Simulation summary

When LaFeIrSi₂ (1 0 0) (#119) (8.1 Å thick) is calculated with PBEsol+DMFT, the highest long-lived on-site d-electron moment in the paramagnetic (PM) phase is 1.840 Bohr magnetons, the maximum short-time (τ = 0) d-shell moment is 2.268 Bohr magnetons and the quasiparticle mass renormalization is 3.127. We ran PBEsol+DMFT on In substituting for Tl in NaMoTl2F6 (Fm-3m) (1 in 6) and found that its highest long-lived on-site d-electron moment in the paramagnetic (PM) phase is 2.858 Bohr magnetons and its maximum short-time (τ = 0) d-shell moment is 2.956 Bohr magnetons. When a Cl dopant on a B site (Cl(B)) in HfFe₅B₂ (#71) (x_Cl = 25%) is calculated with PBEsol+DMFT, the highest long-lived on-site d-electron moment in the paramagnetic (PM) phase is 1.927 Bohr magnetons and the maximum short-time (τ = 0) d-shell moment is 2.387 Bohr magnetons. When an In dopant on a Mo site (In(Mo)) in Cs₂MoBr₆ (#225) (1 out of 4) is calculated with PBEsol+DMFT, the highest long-lived on-site d-electron moment in the paramagnetic (PM) phase is 1.665 Bohr magnetons and the maximum short-time (τ = 0) d-shell moment is 2.189 Bohr magnetons. We ran PBEsol+DMFT on Ta substituting for Nb in ZrNbMn2 (Fm-3m) (1 in 8) and found that its highest long-lived on-site d-electron moment in the paramagnetic (PM) phase is 0.392 Bohr magnetons and its maximum short-time (τ = 0) d-shell moment is 1.951 Bohr magnetons. We ran PBEsol+DMFT on Ti3Pd5 (P4/mmm) and found that its highest long-lived on-site d-electron moment in the paramagnetic (PM) phase is 0.199 Bohr magnetons and its maximum short-time (τ = 0) d-shell moment is 1.609 Bohr magnetons. When Fe substituting for Ru in Ru2AlSi (P4/mmm) (1 in 16) is calculated with PBEsol+DMFT, the highest long-lived on-site d-electron moment in the paramagnetic (PM) phase is 0.376 Bohr magnetons and the maximum short-time (τ = 0) d-shell moment is 1.645 Bohr magnetons. We ran PBEsol+DMFT on Na2Fe2OSe2 (I4/mmm) and found that its highest long-lived on-site d-electron moment in the paramagnetic (PM) phase is 3.506 Bohr magnetons and its maximum short-time (τ = 0) d-shell moment is 3.564 Bohr magnetons.